Compound & Symmetry & System & Theory & Enthalpy of formation [eV per atom] \\
\hline
Ni$_{3}$Sn$_{2}$BiSb & Cm, monoclinic & 1/1 superlattice & DFT (PBEsol) & -0.20 \\